Simulation summary

monoclinic Au2Ga2SeS3 (C2) by r2SCAN shifted to the HSE06 gap -> 589 nm refractive index along an indicatrix axis inclined at 7° to a 2.67, nb(589 nm) 2.86, refractive index at 589 nm nearly normal to the ab plane 3.19
C2H9N4O4P (Cc) by r2SCAN+rVV10 shifted to the HSE06 gap -> nb(589 nm) 1.53, refractive index at 589 nm at 21° to the c axis 1.67, 589 nm refractive index along an indicatrix axis inclined at 14° to a 1.70
MgCoO(PO4) (P-1) by r2SCAN+U shifted to the HSE06 gap -> 589 nm refractive index along an indicatrix axis inclined at 32° to a 1.78, index of refraction at 23° to the b-axis for a wavelength of 589 nm 1.81, nc(589 nm) 2.36
Rb2PuBr4Cl2 (C2/m) by r2SCAN+rVV10 shifted to the HSE06 gap -> 589 nm refractive index along an indicatrix axis inclined at 33° to a 1.88, index of refraction at 4° to the b-axis for a wavelength of 589 nm 1.95, refractive index at 589 nm at 27° to the c axis 1.97
rhombohedral Na3Sc3TeS8 (R-3m) by r2SCAN shifted to the HSE06 gap -> index of refraction at 589 nm for light polarized perpendicular to the c-axis 3.24, nc(589 nm) 2.57
MgTiSn(PO4)3 (R3c) by r2SCAN+U shifted to the HSE06 gap -> index of refraction at 589 nm for light polarized perpendicular to the c-axis 1.68, nc(589 nm) 1.70
orthorhombic barium tetrafluorostannate (BaSnF4) (Amm2) by r2SCAN shifted to the HSE06 gap -> RI at 589 nm (along a) 1.69, nb(589 nm) 1.69, nc(589 nm) 1.66
monoclinic LiBaUN3 (P21/m) by r2SCAN shifted to the HSE06 gap -> refractive index at 589 nm at 19° to the c axis 2.43, nb(589 nm) 2.72, 589 nm refractive index along an indicatrix axis inclined at 37° to a 2.72
rhombohedral Cs2Li2PuO6 (R-3m) by r2SCAN shifted to the HSE06 gap -> index of refraction at 589 nm for light polarized perpendicular to the c-axis 2.02, nc(589 nm) 2.03
Na2Li2MnO4 (C2/m) by r2SCAN+U shifted to the HSE06 gap -> 589 nm refractive index along an indicatrix axis inclined at 22° to a 1.92, nb(589 nm) 2.09, refractive index at 589 nm at 60° to the c axis 2.11
triclinic C18H22CuN4O8 (P-1) by r2SCAN+rVV10 shifted to the HSE06 gap -> 589 nm refractive index along an indicatrix axis inclined at 61° to a 1.51, refractive index at 589 nm at 27° to the c axis 1.86, 589 nm refractive index along an indicatrix axis inclined at 29° to a 1.89
monoclinic KLiSi2O5 (P21) by r2SCAN shifted to the HSE06 gap -> refractive index at 589 nm nearly normal to the ab plane 1.54, nb(589 nm) 1.55, 589 nm refractive index along an indicatrix axis inclined at 5° to a 1.56; vs measured: KLiSi2O5 (phase not stated): refractive index 1.536 (at 589 nm, least principal value)
orthorhombic K2NiP2 (Cmcm) by r2SCAN shifted to the HSE06 gap -> RI at 589 nm (along a) 2.78, nb(589 nm) 2.95, nc(589 nm) 4.04
rhombohedral La3Mn2Sb3O14 (R-3m) by r2SCAN+U shifted to the HSE06 gap -> index of refraction at 589 nm for light polarized perpendicular to the c-axis 2.02, nc(589 nm) 2.03
triclinic Si3CCl8 (P-1) by r2SCAN+rVV10 shifted to the HSE06 gap -> index of refraction at 46° to the b-axis for a wavelength of 589 nm 1.76, 589 nm refractive index along an indicatrix axis inclined at 24° to a 1.78, index of refraction at 44° to the b-axis for a wavelength of 589 nm 1.79
CaBiCuS3 (P21/m) by r2SCAN shifted to the HSE06 gap + spin-orbit coupling -> 589 nm refractive index along an indicatrix axis inclined at 10° to a 3.28, nb(589 nm) 3.35, refractive index at 589 nm at 22° to the c axis 3.63